Computed values

Na2Sn(SeO4)2 (space group R-3m); HSE06; computed Eg (direct) 4.64 eV; computed Eg^SOC 3.96 eV